rev-vdW-DF2//r2SCAN+rVV10 run on Si(001)-2×1 surface with a single subsurface Ge atom beneath the reactive site, otherwise clean, reaction GeH3* → GeH2* + H* (decomposition of an adsorbed fragment; the group's H moves to a surface Si atom that is two bonds from its site) at the two atoms of one dimer (Si-GeH3 and Si-H), 2.36 nm² cell (remark: not checked against measurements) finished: ΔrE = 0.43 eV, ΔEr (product at best site found) = -0.99 eV
r2SCAN run on amorphous In-Zn oxide (In:Zn = 1:5), H atom (neighbours Zn at 1.66 Å (which has 3 O), Zn at 1.76 Å (4 O), Zn at 2.22 Å (4 O); nearest O at 2.39 and 2.55 Å) at interstitial H (charge -1; as H on metal; nearest metals Zn at 1.7 Å, Zn at 1.8 Å, Zn at 2.2 Å, Zn at 2.7 Å and Zn at 2.7 Å) (remark: such values missed their lab check, which had only other elements; a learned potential made the glass; usually not the lowest form at this charge) finished: C_Q (e²qQ/h) of ²H = 0.048 MHz, electric field gradient asymmetry parameter = 0.62
ωB97M-V without VV10//ωB97X-D3(BJ) run on gaseous PtMe2(PMe3), name: dimethyl(trimethylphosphine)platinum finished: μ_tot = 4.98 D
r2SCAN+rVV10//rev-vdW-DF2 run on WCl5* dissociation into WCl4* and Cl* on the Si-terminated (112) surface of tetragonal WSi2 with 7.2 preadsorbed H atoms per nm², 1.24 nm² cell (remark: the same calculation in rev-vdW-DF2 missed its lab check on clean surfaces' barriers; the layer rearranges into a higher form than its reference, and a lower one may exist; the surface itself rearranges) finished: barrier height from the adsorbed reactant to the transition state = 0.74 eV
r2SCAN+rVV10//rev-vdW-DF2 run on Co(CO)4/CoAl(110) adsorption system (Al/Co-terminated, 14.3 Al/nm² preadsorbed), 0.91 nm² cell (remark: the same calculation in rev-vdW-DF2 missed its lab check on clean surfaces; the slab's lower magnetic state isn't used) finished: adsorbate binding energy (negative = attractive) = -2.45 eV
rev-vdW-DF2 run on α-cristobalite SiO2(101) with 4.9 single silanols per nm², band of the bend of CH bonded to two C and Hf (mixed with the C-C stretch of CH bonded to two C and Hf; the highest in wavenumber of 6 such; 4 modes per cell) at the reacting site after the step O-H* + HfCp2Me2 → O-Hf(C5H5)2Me* + CH4, 1.6 nm² cell (remark: not checked against measurements; the product may have lower forms) finished: infrared intensity per cell for polarization perpendicular to the surface = 2.9 km/mol
HSE06-D3(BJ)//r2SCAN+rVV10 run on bare monoclinic HfO2(-111), reaction Hf(acac)4* + 4 H* (on O) → Hf vacancy holding 4 H + Hf(acac)4(g) at a top Hf atom (originally bonded to 6 O), 1.31 nm² cell (remark: not checked against measurements; a state may be metastable; crowded by its periodic images) finished: E_des(etch product) = 4.39 eV
HSE06 on r2SCAN geometries run on heavily sulfur-doped AlN (P63mc, 2.78% of the nitrogen replaced, 1.3×10²¹ dopant atoms/cm³), periodic array of neutral dopants, at the undoped r2SCAN lattice, site symmetry m, no spin-orbit coupling (remark: not checked against measurements) finished: rms electron–impurity matrix element times supercell volume at momentum transfer 0.63 Å⁻¹, 0.80 eV from the band edge = 34 eV Å³
DD-r2SCAN run on CdTe, Os substitutional on Cd (OsCd), net spin 0 μB at charge +2 and 1 μB at charge +1 (remark: such values missed their lab check) finished: emission linewidth at 0 K for electron capture by the +2 charge state = 0.11 eV, photoluminescence linewidth at 0 K for recombination of a valence-band hole with the defect in charge state +1 = 0.12 eV
RPBE run on S diffusion along the Σ9 (221)[1-10] symmetric tilt grain boundary in fcc Rh (remark: the same calculation in r2SCAN missed its lab check) finished: activation energy for diffusion along [1-10] (including any defect formation energy) = 0.66 eV, activation energy for diffusion along [11-4] (including any defect formation energy) = 2.31 eV
ωB97M-V//r2SCAN+rVV10 run on α-Al2O3(0001), hydroxylated, 15.3 bridging OH groups/nm², reaction O-H* + Ga2Cl6 → O-Ga2Cl5* + HCl (first ligand exchange), 1.37 nm² cell (remark: r2SCAN+rVV10 missed its lab check on barriers; a barrierless path may exist; a higher saddle may lie on the way; other bonds change too; the path ends above the lowest product, and the step's own rise may be far lower) finished: overall barrier height, largest energy difference between any state and a later, higher one, counting desorption = 1.40 eV
DD-PBE0 + transition-state theory with r2SCAN prefactors run on interstitial H in amorphous In-Zn oxide (In:Zn = 1:2), 156-atom sample no. 3 (remark: a learned potential made the glass; the activation energy is too high, to judge by measurements) finished: base-10 logarithm of the defect diffusivity in cm²/s at 100 °C in the +1 charge state = -16.8, base-10 logarithm of the defect diffusivity in cm²/s at 200 °C in the +1 charge state = -13.5, base-10 logarithm of the defect diffusivity in cm²/s at 300 °C in the +1 charge state = -11.4, base-10 logarithm of the defect diffusivity in cm²/s at 400 °C in the +1 charge state = -9.9
r2SCAN run on F-decorated O vacancy near the interface of amorphous Al2O3 on amorphous SiO2, 1.2 Å into the amorphous Al2O3 from interface 2 (remark: one site in one model; shallow levels aren't counted) finished: charge state stable throughout the band gap of amorphous Al2O3 = 1 e
r2SCAN+rVV10 run on Pt(111)-supported Ni6 cluster, lowest flat-lying form finished: shortest intracluster Ni–Ni distance = 2.45 Å, d_min to surface Pt = 2.44 Å, cluster net charge from Bader analysis = 1.80 e, net spin magnetization of the cluster by Hirshfeld partitioning = 6.6 μ_B, E_adh (vs. isolated cluster at its as-adsorbed geometry, positive if bound) = 14.96 eV
r2SCAN run on GaAs (space group F-43m), interstitial Cu at the Ga core of the perfect 60° dislocation, Burgers vector 1/2⟨110⟩, line along ⟨110⟩, glide plane (111), core structure: glide set, with a 5/7 ring and a single period, one defect per 16.0 Å of line finished: nearest-neighbour distance of Cu in the bulk, charge state +1 = 2.50 Å, Löwdin charge of Cu in the bulk, charge state +1 = 0.84 e
r2SCAN with HSE06 band edges run on WO3 (space group P2_1/c, monoclinic), Ru interstitial (Ru_{i}), in the growth that favours it most, with chemical potentials relative to the elements of 0 eV for Ru (remark: a lower state may be missing; not checked against measurements) finished: formation energy at the VBM for charge state +4 = -8.17 eV, formation energy at the VBM for charge state +3 = -6.00 eV, formation energy at the VBM for charge state +2 = -3.62 eV
HSE06 on r2SCAN geometries run on amorphous In-Ga-Zn oxide (In:Ga:Zn = 1:3:2), O atom (neighbours Ga at 1.82 Å (which has 3 O), Ga at 1.89 Å (4 O), Zn at 2.00 Å (3 O); 2.74 Å from the defect) with the most spin in its sphere at an O vacancy with one H 4.2 Å away (charge 0; as H on metal; the missing O was bonded to 2 In and 1 Ga; the metals nearest to the vacant site are Ga at 1.9 Å, Zn at 1.9 Å, Zn at 2.3 Å, In at 3.1 Å and Ga at 3.8 Å) (remark: a learned potential made the glass; this form is never the stable one in HSE06) finished: s-like net spin within the atom's PAW radius = 0.008 electrons, α minus β p-electron population in the atom's PAW sphere = 0.104 electrons
TASK run on Cl-decorated O vacancy near the interface of amorphous La2O3 on amorphous SiO2, 1.8 Å into the amorphous La2O3 from interface 1 (remark: one site in one model; shallow levels aren't counted; includes a wider rearrangement of the stack) finished: most stable defect charge state with the Fermi energy at the amorphous La2O3 valence-band edge = 1 e, stable charge q with the Fermi energy at the amorphous La2O3 conduction-band edge = -1 e
LAK on r2SCAN geometries run on amorphous GaZnO_x (Ga/Zn = 1/5), O atom (bonded to 1 Ga and 2 Zn; 3.50 Å from the defect) at an O vacancy (charge +2; the missing O was bonded to 1 Ga and 3 Zn; nearest metals Ga at 2.0 Å, Zn at 2.1 Å, Zn at 2.6 Å, Zn at 2.7 Å and Ga at 3.2 Å) (remark: such values missed their lab check; a learned potential made the glass) finished: ¹⁷O C_Q = 3.50 MHz
r2SCAN+rVV10 run on OH adsorbed on amorphous Ta2O5 with 4.7 OH per nm², coverage 0.79 per nm², intact (remark: not checked against measurements; one small patch, and a learned potential made the glass; the surface is metastable, as it has a lower form; at best metastable, as a reacted form is lower in r2SCAN+rVV10) finished: electronic adsorption energy ΔE_ads, exothermic negative = -1.27 eV
r2SCAN on r2SCAN+rVV10 geometries run on interstitial O at the 180° domain wall on (100) in polar orthorhombic (Pca21) Hf0.5Zr0.5O2, with the tetragonal pattern reversed and the polar layers in register, cations ordered in planes that alternate along c, charge -2, defect at (0, 0, 0.5) of the non-polar parent's cell, one defect per 51 Å² of wall (remark: not checked against measurements; the extra O can hold its layer partly reversed; the wall slides freely from some places; uncorrected for its images' field, which can attract the wall) finished: domain-wall binding energy of the defect (positive = bound) = 0.376 eV
HSE06-D3(BJ)//r2SCAN+rVV10 run on fluorinated bixbyite In2O3(111), F areal density 3.4 × 10¹⁴ cm⁻², ligand transfer F* + AlCl(CH3)2 → CH3* + AlFCl(CH3), which hands CH3 to a top In atom (originally bonded to 3 O and 3 F; already with 1 CH3 in place of as many F), 1.78 nm² cell (remark: not checked against measurements; the ligand ends on another atom) finished: ΔEr from isolated reactants to desorbed products = -0.42 eV
HISS run on S at an O vacancy near the interface of SiO2 with the polar faces of 4H-SiC, 0.7 Å into the amorphous SiO2 from interface 2, the C face, (000-1), of 4H-SiC against SiO2 (remark: one site in one model; one charge is only metastable; the same calculation in HSE06 missed its lab check) finished: thermodynamic charge-state transition energy (0/-1) measured from the valence band top of 4H-SiC = 4.69 eV, thermodynamic charge-state transition energy (0/-2) measured from the valence band top of 4H-SiC = 4.44 eV, thermodynamic charge-state transition energy (-1/-2) measured from the valence band top of 4H-SiC = 4.20 eV
r2SCAN+rVV10 run on short-circuited Ti(0001)/Hf0.5Zr0.5O2(001)/Ti(0001) capacitor with a polar Pca2_1 film, 8 cation planes thick, ordered alloy, hcp Ti strained to fit the film, abrupt single-domain model, polarization counted from cubic fluorite, planes counted from the interface that the polarization points away from (remark: not checked against measurements; the film became distorted at an interface) finished: average atoms-in-molecules (AIM) charge per cation in cation layer 7 = 2.53 e, average atoms-in-molecules (AIM) charge per cation in cation layer 8 = 1.95 e